Compound, Space group, Method, Elastic constant C44 [GPa], Poisson's ratio (Hill average), Longitudinal speed of sound in a polycrystal [km/s], Transverse speed of sound in a polycrystal [km/s], Elastic Debye temperature [K]
O3SbTi, #160, MACE-MPA-0 (machine-learned potential), 29.10, 0.338, 5.205, 2.575, 358.4